DFT results

According to DD-RSH-CAM, Ru on Ga's site in GaAlSb2 (P-4m2) (an ordered alloy) has a nearest-neighbour Ru–Sb distance, charge state -2 of 2.61 Å and a Ru off-site displacement, q = -2 of 0.01 Å.